Mg2Cd3Se5 (space group I-4m2), (101) surface; r²SCAN+rVV10; surface energy σ: 0.61 J/m^2